Simulation summary

formula  symmetry  case  functional  remark  result
pair of neutral F and K atoms in vacuum  -  lowest electronic state found, spin-unrestricted  scalar-relativistic CCSD(T)  unlike r2SCAN's  number of spin-up minus spin-down electrons with the atoms 0.4 Å apart 2
CH2NH2* → CHNH2* + H* on Mo(110)  -  -  rev-vdW-DF2  this method missed its lab check  energy barrier for the surface reaction from the adsorbed initial state 0.57 eV
pair of neutral N and Pt atoms in vacuum  -  lowest electronic state found, relative to the separate atoms  scalar-relativistic Hartree-Fock  not checked against measurements  potential energy of interaction with the atoms 0.2 Å apart 8551.2 eV; potential energy of interaction with the atoms 0.25 Å apart 5272.2 eV; potential energy of interaction with the atoms 0.3 Å apart 3437.8 eV; potential energy of interaction with the atoms 0.35 Å apart 2304.8 eV; potential energy of interaction with the atoms 0.4 Å apart 1596.2 eV; potential energy of interaction with the atoms 0.45 Å apart 1140.6 eV
gaseous Ga(O)H  -  name: hydridooxogallium  ωB97M-V without VV10//ωB97X-D3(BJ)  -  total dipole moment 4.84 D
a-HfO2 (6.7 OH/nm²)  -  reaction O-H* + Hf(NEtMe)4 → O-Hf(NEtMe)3* + HNEtMe (Hf(NEtMe)4 = tetrakis(ethylmethylamido)hafnium) at a full inhibitor layer of bis(dimethylamino)dimethylsilane (bound by SiMe2(NMe2)2 + H* → SiC4H12N* + C2H7N; 1.7 per nm²), 1.19 nm² cell, gas at 10 Pa  transition-state theory on optB88-vdW//r2SCAN+rVV10  not checked against measurements; a surface atom is drawn up, over an unknown barrier; an unconfirmed saddle; one patch of a glass that a learned potential made; with estimated vibrations  log10 of net reaction events per site per second at 150 °C, disregarding competing reactions -10.9; log10 of net reaction events per site per second at 250 °C, disregarding competing reactions -9.9; log10 of net reaction events per site per second at 350 °C, disregarding competing reactions -9.2
W_Ni substitutional defect at the (110) twin boundary in MnP-type NiSi  -  substituting on the most open Ni site, one solute atom per 0.68 nm²  r2SCAN meta-GGA  not checked against measurements  E_seg relative to a substitutional site in bulk NiSi (negative if bound) -0.34 eV
trigonal LiNbO3  -  substitutional Mg on the Li site (Mg_Li), in the growth that favours it most, with chemical potentials relative to the elements of -2.48 eV for Mg and -1.76 eV for Li  r2SCAN with HSE06 band edges  not checked against measurements  formation energy at the VBM for charge state +1 -3.90 eV; formation energy with the Fermi level at midgap -1.39 eV
gaseous ZrCl2(dmp)  -  name: dichloro(3-dimethylaminopropyl)zirconium  ωB97M-V//ωB97X-D3(BJ)  not checked against measurements  ionization energy (adiabatic) 5.65 eV
amorphous Si3N4 with surface densities of 4.3 NH2 and 4.3 NH per nm²  -  reaction CHO2* + H2 → HCOOH + H* at a full inhibitor layer of HCOOH (bound by HCOOH + NH2* → CHO2* + NH3; 4.3 per nm²), 1.16 nm² cell  r2SCAN+rVV10  one patch of a glass that a learned potential made; the slab has a lower form  d_TS(H–O) of the bond formed in the reaction 1.26 angstrom; d_TS(H–Si) of the bond formed in the reaction 1.71 angstrom; H-H distance at the transition state, for a bond that the reaction breaks 0.95 angstrom; O–Si separation at the saddle point for the bond that breaks 1.86 angstrom; lower bound on the imaginary frequency of the transition state 824 cm^-1; ΔE_ZPE of the transition state with respect to the isolated reactants 0.13 eV
Nb5Ga4  #193  r2SCAN structure  LAK + Boltzmann transport with a constant mean free path  not checked against measurements  transverse orbital magnetoresistance ratio averaged over three axes for field times mean free path of 100 T nm 4.5 %; transverse orbital magnetoresistance ratio averaged over three axes for field times mean free path of 1000 T nm 75 %; orbital contribution to the longitudinal magnetoresistance at Bλ = 100 T nm, averaged over x, y and z 2.3 %; orbital contribution to the longitudinal magnetoresistance at Bλ = 1000 T nm, averaged over x, y and z 26 %
thermal ALD of TiSi2 on Si-terminated C54-TiSi2(111) from Ti(N(CH3)2)3Cp, then Si2H6  -  doses: 10 Pa for 2 s then 100 Pa for 10 s, with 5 s purges  a mean-field microkinetic model on rev-vdW-DF2 (worse than guessing on published processes)  this model missed its lab check; the model has no sink for the precursor's carbon, so any that stays limits growth; saturation is unsure, as dense layers rebuild the surface; no growth of TiSi2, with solid SiC favoured; that may be false, as this functional puts deposition too far uphill  net per-cycle Si growth at 100 °C 0.00 atoms/nm²; net per-cycle Ti growth at 100 °C 0.00 atoms/nm²; net per-cycle Si growth at 200 °C 0.00 atoms/nm²; net per-cycle Ti growth at 200 °C 0.00 atoms/nm²; net per-cycle Si growth at 300 °C 0.00 atoms/nm²; net per-cycle Ti growth at 300 °C 0.00 atoms/nm²
solution-phase reaction H2O + SiH3(GeH3) → SiH3(OH) + GeH4 (solvent: water)  -  undissociated molecules at 1 mol/L in pure water, no explicit solvent  LC-ωPBE-D3(BJ)/SMD//B3LYP-D4  checked against only a few measurements  reaction free energy at 25 °C -59.4 kJ mol⁻¹
amorphous Ga-Zn mixed oxide with a molar Ga-to-Zn ratio of 1:5  -  Zn atom (neighbours O at 1.92, 2.04, 2.05 and 2.07 Å; nearest metal Zn at 2.84 Å; 3.98 Å from the defect) at an O vacancy (charge +1; the missing O was bonded to 1 Ga and 2 Zn; nearest metals Zn at 1.7 Å, Zn at 1.8 Å, Ga at 2.5 Å, Zn at 2.7 Å and Zn at 2.8 Å)  r2SCAN meta-GGA  a learned potential made the glass; this form is never the stable one in HSE06  N_s↑ − N_s↓ in the atom's PAW sphere 0.002 electrons; p contribution to the atom's net spin in its projector augmented-wave (PAW) sphere 0.000 electrons; d contribution to the atomic spin moment inside the PAW sphere 0.002 electrons
PtSi  Pnma  free-standing 0.64 nm diameter [100] nanowire, 12 atoms per repeat, as Pt6Si6  r2SCAN meta-GGA  -  fraction of bulk bonds broken in the ideal cut (bond cutoff 2.9 Å) 33 %; fraction of undercoordinated atoms in the ideal bulk-cut structure 92 %
pair of neutral Mg and Xe atoms in vacuum  -  lowest electronic state found, the interaction energy over the bare nuclei's repulsion  scalar-relativistic r2SCAN  not checked against measurements  screening function φ(0.5 Å) 0.0661; screening function φ(0.6 Å) 0.0473; screening function φ(0.7 Å) 0.0343; screening function φ(0.8 Å) 0.0244; screening function φ(0.9 Å) 0.0176; screening function φ(1 Å) 0.0130
tetragonal PbTiO3  #99  substitutional Si on the O site (Si_O), on the 1b site with 1 Ti neighbours at a mean 1.76 Å  r2SCAN with HSE06 band edges  a charge may not be stable; a further charge may be stable  q_max (stable charge states) 6 e; minimum stable charge state -2 e
β-Sn (102)[010] symmetric tilt grain boundary  -  -  r2SCAN meta-GGA  r2SCAN puts another bulk phase lower; a lower structure may exist; may depend on the cell's size  minimum Sn-Sn distance 2.95 angstrom
gaseous IrCp(CO)(OH2)⁻  -  doublet, in loosely held pieces, anion of: aqua(carbonyl)(cyclopentadienyl)iridium  ωB97X-D3(BJ)  -  zero point energy (ZPE) 3.115 eV
InGaZnO4 in the amorphous state  -  Ga atom (bonded to 4 O at 1.82 to 1.91 Å), defect-free, quenched sample 2  HSE06 on r2SCAN geometries  such values missed their lab check; a learned potential made the glass; the sign means little, as η is near 1  C_Q(⁷¹Ga) 8.9 MHz
first transition state of the Si-N bond-breaking wet-etch reaction between aqueous H3PO4 and Si(NH2)(OH)2-N(SiH3)2 (SiN_x cluster model)  -  3 further explicit waters, etchant at 1 mol/L, associative path; at this point: Si-O forms  B3LYP-D4/C-PCM  -  Si–N_LG distance (LG: leaving group) 1.710 angstrom; imaginary frequency magnitude 70 cm^-1; Si-O distance (forming bond) 2.484 angstrom; entering group–reaction centre–leaving group angle 85 °
gas-phase reaction Nb(OEt)5 + HF → NbF(OEt)4 + EtOH  -  -  ωB97M-V//PBE0-D3(BJ)  not checked against measurements  298 K reaction enthalpy -44.3 kJ mol⁻¹; ΔG_r at 298 K and 1 bar -58 kJ mol⁻¹; ΔG_r at 500 K and 1 bar -68 kJ mol⁻¹; ΔG_r at 700 K and 1 bar -78 kJ mol⁻¹
a-SiO2 (4.1 OH/nm²)  -  I atom (in HfI2; bonded to Hf; one of 2 alike) of the adsorbed product of the step O-H* + O-HfI3* → (O)2HfI2* + HI (earlier: HfI4 binds at O-H and loses I as HI), coverage 0.69 per nm²  PBEsol ΔSCF on r2SCAN+rVV10 geometries  its lab check passed, but had no case like this; one small patch, and a learned potential made the glass; the surface is metastable, as it has a lower form; the product may have lower forms  I 3d5/2 core-electron binding energy (CEBE) from the adsorbate-free substrate's vacuum level on a scale anchored to one measured line 625.82 eV
clean TiO2 anatase (101)  -  ordered monolayer of the thiol C12H10S (R-SH → RS* + H*, R = biphenyl-4-yl, H* on a surface anion), 3.45 molecules per nm², 2 per cell  r2SCAN+rVV10 on rev-vdW-DF2 geometries  this kind of calculation missed its lab check; such changes were mostly too negative; protons moved, so the layer isn't quite the equation's product  work function change upon coating (vacuum level shift, no band bending) -0.84 eV
MoCl on tetragonal MoSi2(112) with Si termination  -  -  rev-vdW-DF2  this method missed its lab check  E_form (ref. Mo(s), HCl(g), H2(g)) -1.42 eV